CuAu-ordered GaAs₀.₅P₀.₅ [P4̄m2]; RPBE (remark: doubtful: it includes the strain energy of another functional's geometry); energy of mixing from GaAs and GaP in the F-43m structure 9.507 meV/atom